Calculated properties

At the DFT-HSE06 level, La3Ir3Ga2 (P21/m) shows an electronic DOS in a window of about ±0.4 eV centered on the Fermi energy of 0.478 states/eV per atom.

According to r²SCAN+SOC, a neutral Y-site vacancy (next to 2 C and 1 N) in rhombohedral C₃NY₈ (R3̄m) (supercell size: 24 atoms) has an electronic DOS in a window of about ±0.4 eV centered on the Fermi energy of 0.671 states/eV per atom.

At the DFT-HSE06 level, orthorhombic Cu₃Pt₂Zn₃ (Pmmm) shows an electronic DOS in a window of about ±0.4 eV centered on the Fermi energy of 0.239 states/eV per atom.

At the DFT-HSE06 level, Cd at the Al position (next to 4 Cu) in monoclinic Al₅CoCu₃ (C2) (substitution level 1/20) (remark: doubtful: the cells may be in different spin or electronic states, so their differences needn't come from the stated change) shows an electronic DOS in a window of about ±0.4 eV centered on the Fermi energy of 0.279 states/eV per atom, a spin polarization ratio near the Fermi energy of -1.46 %, a total spin moment per cell of 7.807 μ_B and a highest spin moment of any atom of 2.043 μ_B.

According to DFT-PBEsol, tetragonal CaNbRu₃Ta (I4/mmm) has an electronic DOS in a window of about ±0.4 eV centered on the Fermi energy of 0.587 states/eV per atom, a G_H of 78.55 GPa, a VRH-averaged elastic modulus E of 201.1 GPa, a highest zone-center phonon frequency of the computed cell of 263.5 cm^-1, a mixing energy relative to CaNb₂Ru₃ and CaTa₂Ru₃ in the P4/mmm structure of 0.441 meV/atom and an isotropic Poisson ratio (VRH) of 0.280.

At the DFT-r2SCAN level, neutral antisite Y on the In sublattice in tetragonal InSn₂Y₂ (P4/mbm) (supercell size: 30 atoms) shows an electronic DOS in a window of about ±0.4 eV centered on the Fermi energy of 0.554 states/eV per atom.

According to DFT (LDA), trigonal CoIn₈ (P31m) has an electronic DOS in a window of about ±0.4 eV centered on the Fermi energy of 0.528 states/eV per atom.

At the mBEEF level, Sc substituting for Zr in ZrNbV4 (F-43m) (1 in 4) shows an electronic DOS in a window of about ±0.4 eV centered on the Fermi energy of 1.563 states/eV per atom.

According to DFT-HSE06, monoclinic C₈Nb₂Sc₂TiZr₃ (C2/m) has an electronic DOS in a window of about ±0.4 eV centered on the Fermi energy of 0.129 states/eV per atom and a mixing energy relative to ScZr₂NbC₄ and ScTi₂NbC₄ in the Imma structure of 17.41 meV/atom.

According to DFT-r2SCAN, a neutral O-site vacancy (site 2 of 3) in tetragonal Fe₂KLaO₆ (P4/mmm) (supercell size: 40 atoms) has an electronic DOS in a window of about ±0.4 eV centered on the Fermi energy of 0.178 states/eV per atom, a spin polarization ratio near the Fermi energy of 11.35 %, a total spin moment per cell of 33.84 μ_B and a highest spin moment of any atom of 3.612 μ_B.

According to DFT-HSE06, cubic BaGeIr (P2₁3) has an electronic DOS in a window of about ±0.4 eV centered on the Fermi energy of 0.513 states/eV per atom.

According to DFT-PBEsol, Sn substituting for Al in Sc2ZnAl2 (P4/mbm) (1 in 16) has an electronic DOS in a window of about ±0.4 eV centered on the Fermi energy of 0.526 states/eV per atom.

According to DFT-r2SCAN, Y at the Sn position in L12 Ni₃Sn (Pm3̄m) (substitution level 1/8) has an electronic DOS in a window of about ±0.4 eV centered on the Fermi energy of 0.803 states/eV per atom.

At the optPBE-vdW level, a neutral Zn vacancy (8-fold site) in Sr3YZn4 (P4/mmm) (32-atom cell) shows an electronic DOS in a window of about ±0.4 eV centered on the Fermi energy of 0.735 states/eV per atom.

At the r²SCAN+D3(BJ) level, a neutral Ta interstitial in HfTaSSe3 (P3m1) (24-atom cell) shows an electronic DOS in a window of about ±0.4 eV centered on the Fermi energy of 0.455 states/eV per atom.

At the DFT-HSE06 level, rhombohedral Mo₄V (R3̄m) shows an electronic DOS in a window of about ±0.4 eV centered on the Fermi energy of 0.407 states/eV per atom.

At the WC level, rhombohedral Ba₈CuPt₁₅ (R3̄m) shows an electronic DOS in a window of about ±0.4 eV centered on the Fermi energy of 0.470 states/eV per atom.

At the r²SCAN+SOC level, rhombohedral Sc₂Y₃ (R3̄m) shows an electronic DOS in a window of about ±0.4 eV centered on the Fermi energy of 1.618 states/eV per atom.

At the DFT-PBEsol level, Ta at the Sc position in tetragonal Pt₉Sc₂Y (P4/mmm) (substitution level 1/4) shows an electronic DOS in a window of about ±0.4 eV centered on the Fermi energy of 0.522 states/eV per atom.

At the mBEEF level, Pb at the Mg position (14-fold site) in tetragonal GeLa₄Mg₃ (P4/mmm) (substitution level 1/12) shows an electronic DOS in a window of about ±0.4 eV centered on the Fermi energy of 0.877 states/eV per atom.

At the DFT-HSE06 level, a neutral In-site vacancy in tetragonal AgInZr₂ (I4/mmm) (supercell size: 32 atoms) shows an electronic DOS in a window of about ±0.4 eV centered on the Fermi energy of 0.825 states/eV per atom.

According to MS2, Te at the Bi position (next to 3 Al and 1 Ga) in rhombohedral ordered Ga₀.₅Al₀.₅Bi (R3m) (substitution level 1/14) has an electronic DOS in a window of about ±0.4 eV centered on the Fermi energy of 0.133 states/eV per atom.

At the DFT-PBEsol level, Nb at the Ta position in rhombohedral AlRu₄TaTi₂ (R3m) (substitution level 1/4) shows an electronic DOS in a window of about ±0.4 eV centered on the Fermi energy of 0.186 states/eV per atom.

At the r²SCAN+SOC level, a neutral As-site vacancy in rhombohedral AsNTi₂ (R3m) (supercell size: 28 atoms) shows an electronic DOS in a window of about ±0.4 eV centered on the Fermi energy of 0.418 states/eV per atom.